Q: What does transition-state theory on r2SCAN+rVV10 give for the reaction Ca-O + H2 → Ca-H + H-O of one molecule with one Ca-O bond in amorphous CaMgSi2O6 (at one 2.45 Å bond picked for a low product, with the attacked Ca bonded to 5 O, and the leaving O to 1 Si, 1 Mg and 1 Ca at angles of 98° and 137° to the bond) (remark: not checked against measurements; a learned potential made the glass; other bonds change too; includes the molecule's move from another atom, where it may react more easily; no tunnelling or back reaction)?
A: The lg A at 25 °C (prefactor A in s⁻¹, incl. ZPVE contribution) is 12.0, the lg A at 400 °C (prefactor A in s⁻¹, incl. ZPVE contribution) is 12.1 and the lg A at 900 °C (prefactor A in s⁻¹, incl. ZPVE contribution) is 12.0.